a collision-limit estimate on ωB97M(2)//PBE0-D3(BJ) gives the gas-phase reaction Ti(CF3)(NMe2)3 → Ti(CF3)(NMe2)2 + NMe2 (remark: not checked against measurements; a species has a lower, rearranged form) an upper-limit estimate of log10(k∞ / s⁻¹) at T = 200 °C of -19.6, an upper-limit estimate of log10(k∞ / s⁻¹) at T = 300 °C of -12.5 and an upper-limit estimate of log10(k∞ / s⁻¹) at T = 400 °C of -7.6.
LAK on r²SCAN geometries gives an In atom (bonded to 6 O at 2.05 to 2.42 Å) in amorphous InGaZnO4 of low density (5.53 g/cm³) (defect-free, quenched sample 5) (remark: such values missed their lab check, which had only other elements; a learned potential made the glass) a nuclear quadrupole interaction constant C_Q(¹¹⁵In) of 171 MHz.
PBEsol on HSE06 geometries gives B_Ge in hexagonal germanium dioxide (charge 0, spin 1/2, about C1 symmetry, nucleus: Ge with 4 O at 1.73 to 1.78 Å, 1.78 Å from the atom with the most spin) a ∫(ρ↑ − ρ↓) dV over the atom's Voronoi cell of -0.008 electrons.
rev-vdW-DF2 predicts that the surface reaction CCCHCHCCC_ads → CCHCHCC_ads + C2_ads over Mo(110) (remark: this method missed its lab check; the saddle has no imaginary mode on a rigid slab) has an activation energy from the adsorbed reactant of 1.05 eV.
r²SCAN+rVV10 gives the reaction SiH2* → SiH* + H* (decomposition of an adsorbed fragment; the group's H moves to a surface Si atom that is two bonds from its site) bridging the two atoms of one dimer (Si and Si) on otherwise clean Si(001)-2×1 with one C atom at the nearest like top-layer site not bonded to the site (surface supercell of 2.36 nm²) a d(H–Si) at the TS (bond formed) of 1.66 Å, a R(Si-H) in the transition-state geometry, bond broken of 2.11 Å and a minimum possible magnitude of the imaginary frequency at the saddle point of 808 cm-1.
CCSD(T)//ωB97X-D3(BJ) predicts that the gas-phase electron-impact dissociative ionization BaO + e⁻ → O⁺ + Ba + 2e⁻ (remark: not checked against measurements) has a thermochemical threshold at 0 K of 19.05 eV.
ωB97M-V/SMD//B3LYP-D4 with 12 explicit outer waters plus a DLPNO-CCSD(T) correction found without them predicts that the aqueous equilibrium [Sb(OH)6]⁻ + HF ⇌ [SbF(OH)5]⁻ + H2O (remark: not checked against measurements, and ωB97M-V/SMD's mean absolute error on binding constants is 1.8 log units) has a log Keq at 25 °C of 3.7.
RPBE//r²SCAN+rVV10 predicts that the reaction Hf(Me2amd)2* + F* + H(Me2amd)(g) → Hf(Me2amd)3* + HF(g) (Me2amd = N,N'-dimethylacetamidinate) at a top Hf atom (originally bonded to 5 F and 1 O) on a-HfO₂ with 6.7 F/nm² (cell area 1.19 nm²) (remark: not checked against measurements; a state may be metastable; crowded by its periodic images; one patch of a glass that a learned potential made; the surface is metastable, as it has a lower form) has an energy change on ligand uptake of 1.51 eV.